| compound | case | theory | remark | chemical shift ΔEb of the bromine 3d5/2 binding energy relative to bromine bonded to hydrogen in HBr vapour [eV] | ΔBE_initial(Br 3d5/2) vs. Br bonded to H in HBr(g) [eV] | screening contribution to the Br 3d5/2 binding energy shift with respect to Br bound to H in gaseous HBr [eV] |
|---|---|---|---|---|---|---|
| pristine am-Al₂O₃ surface | Br atom (bonded to Al of the surface) of reacted HBr (split into Br (on Al) and H (on O)), 0.90 nm⁻² coverage | r²SCAN ΔSCF on r²SCAN+rVV10 geometries | not checked against measurements; one small patch, and a learned potential made the glass; other products may be lower | -2.74 | -1.21 | -1.53 |